Computed values

1. Y3Ga3Si2 (Cmcm, orthorhombic): r2SCAN meta-GGA C11 150 GPa, C12 66.6 GPa, C13 71.2 GPa, C22 152 GPa, C23 18.8 GPa, C33 140 GPa